Simulation summary

r2SCAN and HSE06 gives BaCrSeO6 in C2 a maximum e33 over all directions of 0.55 C m⁻², a maximum longitudinal piezoelectric strain coefficient of 11.2 pC/N, a largest shear component of the piezoelectric strain tensor of 28.8 pC/N, an unsigned hydrostatic piezo coefficient dh of 1.9 pC/N, a largest longitudinal open-circuit electric field per unit uniaxial stress of 82.8 mV m/N and a maximum thickness-mode electromechanical coupling coefficient k_t² of 1.1 %.
r2SCAN meta-GGA predicts that Lu4Hf3O12 in P-1 has a √⟨u_a²⟩ of O at 298 K of 0.073 Å, a r.m.s. amplitude of vibration of oxygen parallel to the b axis at 298 K of 0.073 Å and an rms thermal displacement of O atoms parallel to c at 298 K of 0.079 Å.
r2SCAN+U gives FeCrIrO6 in P-31c a mean Fe on-site force constant of 146 N/m, a mean Cr on-site force constant of 289 N/m, a mean Ir on-site force constant of 630 N/m and a mean O on-site force constant of 219 N/m.
r2SCAN meta-GGA gives Ba2Ga2O5 in Imma (remark: has imaginary modes; without LO-TO splitting) a highest Γ-point phonon frequency of 867 1/cm.
PBEsol with spin–orbit coupling predicts that Sc3P2Te in P6_3/mmc has an a-axis plasma energy of 3.8 eV and a Drude plasma energy ħω_p in the c direction of 0.59 eV.
r2SCAN+rVV10 gives AcBr3 in P6_3/m (T/K = 300) a 50% quantile of the κL-weighted phonon frequency distribution for a 100 nm grain size of 40 1/cm and a 90% quantile of the κL-weighted phonon frequency distribution for a 100 nm grain size of 109 1/cm.
r2SCAN meta-GGA predicts that ordered TiSb0.5P0.5 in P6_3/mmc has an energy of the highest-frequency phonon mode of 50 meV.
r2SCAN+rVV10 and r2SCAN predicts that C5H4MgN2O5 in P2_1 has a maximum e33 over all directions of 0.12 C m⁻², an unsigned hydrostatic piezo coefficient dh of 0.3 pC/N, a maximum thickness-mode electromechanical coupling coefficient k_t² of 0.6 %, a square of the largest thickness-shear coupling factor k of 1.2 %, a maximum effective transverse piezoelectric stress constant of a clamped thin film of 0.13 C m⁻² and an energy harvesting figure of merit in the optimum orientation of 0.43 GPa.